Computed values

r2SCAN+rVV10//rev-vdW-DF2 gives the reaction CH3CH2OH* → CH3CHOH* + H* on Ru(0001) precovered with 1.9 (Cp) per nm² (1.59 nm² cell) (remark: the same calculation in rev-vdW-DF2 missed its lab check on clean surfaces' barriers; the clean surface's cell may differ in width) an energy of the transition state less that on the clean surface, both relative to the gas of 0.25 eV.